Simulation summary

r2SCAN predicts that an In atom (bonded to 6 O; 2.68 Å from the defect) at an O vacancy holding one H (charge +1; as H on metal; the missing O was bonded to 2 In and 2 Zn; nearest metals Zn at 1.8 Å, Zn at 1.8 Å, In at 2.6 Å, In at 2.7 Å and Ga at 2.8 Å) in a-InGaZnO4 cooled at a rate of 270 × 10¹² K/s (remark: such values missed their lab check, which had only other elements; a learned potential made the glass) has a ¹¹⁵In NQCC (C_Q) of 329 MHz and a η (EFG) of 0.67.